Calculated properties

Compound, Space group, System, Functional, Surface energy γ [J m⁻²]
Na₂MgSiS₄, C2/c, (001) slab, r2SCAN+rVV10, 0.34